Simulation summary

## a single Rh adatom at a close-packed step of Au(100)
transition-state theory on RPBE with r²SCAN+rVV10's prefactor results
remark: the same calculation in r2SCAN+rVV10 missed its lab check on barriers; the adatom is metastable, as it's lower once it enters or rearranges the surface; functionals disagree on its spin
jump rate per path parallel to the step at its foot, 25 °C: 910 s⁻¹
jump rate per path parallel to the step at its foot, 100 °C: 79000 s⁻¹
jump rate per path parallel to the step at its foot, 250 °C: 1.3e+07 s⁻¹
jump rate per path parallel to the step at its foot, 400 °C: 2.1e+08 s⁻¹

## a single Al adatom at an A step (with a square microfacet) of Mg(0001)
transition-state theory on RPBE with r²SCAN+rVV10's prefactor results
remark: the same calculation in r2SCAN+rVV10 missed its lab check on barriers; the adatom is metastable, as it's lower once it enters or rearranges the surface
jump rate per path parallel to the step at its foot, 25 °C: 89000 s⁻¹
jump rate per path parallel to the step at its foot, 100 °C: 3.3e+06 s⁻¹
jump rate per path parallel to the step at its foot, 250 °C: 2e+08 s⁻¹
jump rate per path parallel to the step at its foot, 400 °C: 1.9e+09 s⁻¹

## isolated Au adatom at the B-type step (triangular microfacet) on Pt(111)
transition-state theory on RPBE with PBEsol's prefactor results
remark: the same calculation in r2SCAN+rVV10 missed its lab check on barriers; the program warned about an electronic state
jump rate per path parallel to the step at its foot, 25 °C: 4.6e+06 s⁻¹
jump rate per path parallel to the step at its foot, 100 °C: 6e+07 s⁻¹
jump rate per path parallel to the step at its foot, 250 °C: 1.1e+09 s⁻¹
jump rate per path parallel to the step at its foot, 400 °C: 5.6e+09 s⁻¹

## Ni adatom at a close-packed Rh(100) step
transition-state theory on RPBE with PBEsol's prefactor results
remark: the same calculation in r2SCAN+rVV10 missed its lab check on barriers
jump rate per path parallel to the step at its foot, 25 °C: 600 s⁻¹
jump rate per path parallel to the step at its foot, 100 °C: 62000 s⁻¹
jump rate per path parallel to the step at its foot, 250 °C: 1.2e+07 s⁻¹
jump rate per path parallel to the step at its foot, 400 °C: 2.3e+08 s⁻¹

## isolated Pt adatom at the A-type step (square microfacet) of Cu(111)
transition-state theory on RPBE with r²SCAN+rVV10's prefactor results
remark: the same calculation in r2SCAN+rVV10 missed its lab check on barriers; the adatom is metastable, as it's lower once it enters or rearranges the surface
jump rate per path parallel to the step at its foot, 25 °C: 28000 s⁻¹
jump rate per path parallel to the step at its foot, 100 °C: 1.1e+06 s⁻¹
jump rate per path parallel to the step at its foot, 250 °C: 7.6e+07 s⁻¹
jump rate per path parallel to the step at its foot, 400 °C: 7.8e+08 s⁻¹

## isolated Ir adatom at the A-type step (square microfacet) of Ag(111)
transition-state theory on r²SCAN+rVV10 results
remark: this method missed its lab check on barriers; the adatom is metastable, as it's lower once it enters or rearranges the surface
jump rate per path parallel to the step at its foot, 25 °C: 150 s⁻¹
jump rate per path parallel to the step at its foot, 100 °C: 17000 s⁻¹
jump rate per path parallel to the step at its foot, 250 °C: 3.9e+06 s⁻¹
jump rate per path parallel to the step at its foot, 400 °C: 8e+07 s⁻¹

## Ir adatom at a close-packed Nb(110) step
transition-state theory on r²SCAN+rVV10 with PBEsol's prefactor results
remark: this method missed its lab check on barriers; the adatom is metastable, as it's lower once it enters or rearranges the surface; the slab's magnetism may be an artefact
jump rate per path parallel to the step at its foot, 25 °C: 790 s⁻¹
jump rate per path parallel to the step at its foot, 100 °C: 58000 s⁻¹
jump rate per path parallel to the step at its foot, 250 °C: 7.9e+06 s⁻¹
jump rate per path parallel to the step at its foot, 400 °C: 1.2e+08 s⁻¹

## isolated Sb adatom at the B-type step (triangular microfacet) on Ir(111)
transition-state theory on r²SCAN+rVV10 results
remark: this method missed its lab check on barriers; the program warned about an electronic state
jump rate per path parallel to the step at its foot, 25 °C: 3.1 s⁻¹
jump rate per path parallel to the step at its foot, 100 °C: 690 s⁻¹
jump rate per path parallel to the step at its foot, 250 °C: 320000 s⁻¹
jump rate per path parallel to the step at its foot, 400 °C: 9.8e+06 s⁻¹

## isolated Mo adatom at the A-type step (square microfacet) of Zn(0001)
transition-state theory on PBEsol results
remark: the same calculation in r2SCAN+rVV10 missed its lab check on barriers; the adatom is metastable, as it's lower once it enters or rearranges the surface; the adatom is partly embedded, or the surface buckles under it; probably depends on the cell's size; functionals disagree on its spin; the prefactor is assumed, and may be tenfold off
jump rate per path parallel to the step at its foot, 25 °C: 0.00074 s⁻¹
jump rate per path parallel to the step at its foot, 100 °C: 1.5 s⁻¹
jump rate per path parallel to the step at its foot, 250 °C: 9200 s⁻¹
jump rate per path parallel to the step at its foot, 400 °C: 1.2e+06 s⁻¹

## isolated Pt adatom at the A-type step (square microfacet) of Ti(0001)
transition-state theory on RPBE with PBEsol's prefactor results
remark: the same calculation in r2SCAN+rVV10 missed its lab check on barriers
jump rate per path parallel to the step at its foot, 25 °C: 510000 s⁻¹
jump rate per path parallel to the step at its foot, 100 °C: 1.1e+07 s⁻¹
jump rate per path parallel to the step at its foot, 250 °C: 3.6e+08 s⁻¹
jump rate per path parallel to the step at its foot, 400 °C: 2.5e+09 s⁻¹

## isolated Sb adatom at the A-type step (square microfacet) of Ni(111)
transition-state theory on r²SCAN+rVV10 with RPBE's prefactor results
remark: this method missed its lab check on barriers
jump rate per path parallel to the step at its foot, 25 °C: 1.1e+06 s⁻¹
jump rate per path parallel to the step at its foot, 100 °C: 2.1e+07 s⁻¹
jump rate per path parallel to the step at its foot, 250 °C: 6e+08 s⁻¹
jump rate per path parallel to the step at its foot, 400 °C: 3.9e+09 s⁻¹

## a single Ru adatom at an A step (with a square microfacet) of Hf(0001)
transition-state theory on r²SCAN+rVV10 with PBEsol's prefactor results
remark: this method missed its lab check on barriers; the slab's magnetism may be an artefact
jump rate per path parallel to the step at its foot, 25 °C: 0.00015 s⁻¹
jump rate per path parallel to the step at its foot, 100 °C: 0.29 s⁻¹
jump rate per path parallel to the step at its foot, 250 °C: 1600 s⁻¹
jump rate per path parallel to the step at its foot, 400 °C: 200000 s⁻¹

## a single Al adatom at a B step (with a triangular microfacet) of Ru(0001)
transition-state theory on PBEsol results
remark: the same calculation in r2SCAN+rVV10 missed its lab check on barriers
jump rate per path parallel to the step at its foot, 25 °C: 1.2e+07 s⁻¹
jump rate per path parallel to the step at its foot, 100 °C: 1.5e+08 s⁻¹
jump rate per path parallel to the step at its foot, 250 °C: 2.6e+09 s⁻¹
jump rate per path parallel to the step at its foot, 400 °C: 1.3e+10 s⁻¹